Simulation summary

gas-phase reaction Al(CH3CH(CH2)CH3)2Cp → Al(CH3CH(CH2)CH3)(CH3)Cp + CH3CHCH2 by transition-state theory on ωB97M(2)//PBE0-D3(BJ) with Lindemann falloff (remark: the same calculation in ωB97M-V missed its lab check on main-group rates; a bond opens before this saddle, over an unknown barrier) → decadic logarithm of the maximum rate coefficient in s⁻¹ at 300 °C in 100 Pa of N₂ -4.4
a-InGaO (In:Ga = 1:1), O atom (bonded to 1 In and 2 Ga at 1.83 to 2.22 Å), quenched, defect-free, sample ID 3 by r²SCAN with semicore states (remark: such values missed their lab check; a learned potential made the glass) → ¹⁷O C_Q 5.76 MHz
amorphous In-Ga-Zn oxide (In:Ga:Zn = 5:1:6), O atom (bonded to 1 In and 2 Zn at 1.90 to 2.22 Å), defect-free, quenched sample 4 by r²SCAN with semicore states (remark: such values missed their lab check; a learned potential made the glass) → ¹⁷O C_Q -3.26 MHz
α-cristobalite SiO₂(101) surface with a single-silanol density of 4.9 nm⁻², reaction O-Hf(C5H5)(NMe2)2* + HCOOH → O-Hf(C5H5)(NMe2)(O2CH)* + HNMe2 (co-reactant's ligand exchange; following O-H* + HfCp(NMe2)3 → O-Hf(C5H5)(NMe2)2* + HNMe2; the grafted Hf is bonded to one O of the surface), 1.63 nm² surface cell by transition-state theory on RPBE//r²SCAN+rVV10 (remark: r2SCAN+rVV10 missed its lab check on barriers) → log10 of the rate in s⁻¹ per unoccupied site for gas-phase reactant at 1 Torr crossing the barrier at 100 °C -3.6, log10 of the rate in s⁻¹ per unoccupied site for gas-phase reactant at 1 Torr crossing the barrier at 200 °C -2.6, log10 of the rate in s⁻¹ per unoccupied site for gas-phase reactant at 1 Torr crossing the barrier at 300 °C -2.0, log10 of the rate in s⁻¹ per unoccupied site for gas-phase reactant at 1 Torr crossing the barrier at 400 °C -1.5
dissociative attachment process e + TeBr₄ → Br + TeBr₃⁻ in the gas phase by PBE0-D3(BJ)//ωB97X-D3(BJ) (remark: not checked against measurements) → thermochemical threshold at 0 K -1.82 eV
V_O with added N near the a-Al₂O₃/a-InGaZn₄O₇ interface, within non-crystalline Al₂O₃, 0.1 Å from interface no. 1 by HISS (remark: one site in one model; not checked against measurements) → N binding energy at fixed charge state q = +1 (free-atom reference, positive = bound) 4.22 eV, N binding energy at fixed charge state q = 0 (free-atom reference, positive = bound) 4.97 eV, nitrogen binding energy (positive when bound, relative to the free atom) for EF at the bottom of the conduction band of amorphous InGaZn₄O₇ 6.33 eV
splitting of CCHCHCHCCHCH₂CO* into co-products CH₂CHCCHCHCHC* and CO* on the (111) face of rhodium by harmonic transition-state theory on r²SCAN+rVV10//rev-vdW-DF2 (remark: the same calculation in rev-vdW-DF2 missed its lab check on barriers; the slab's lower magnetic state isn't used) → log₁₀ of the forward rate constant kf (s⁻¹) at 200 °C 5.5, log₁₀ of the forward rate constant kf (s⁻¹) at 300 °C 6.9, log₁₀ of the forward rate constant kf (s⁻¹) at 400 °C 7.9, log10 of the site-normalized backward rate constant in s⁻¹ at unit coverages, 300 °C -2.3
InGaZnO₄ in the amorphous phase, Zn atom (bonded to 4 O; 2.53 Å from the defect) at interstitial H (charge +1; as a hydroxyl; nearest metals Zn at 2.5 Å, In at 2.6 Å, Ga at 3.0 Å, In at 3.0 Å and In at 3.2 Å) by r2SCAN (remark: such values missed their lab check; a learned potential made the glass; includes a lasting rearrangement of the glass) → ⁶⁷Zn NMR quadrupolar coupling parameter C_Q 26.6 MHz, electric field gradient asymmetry parameter 0.59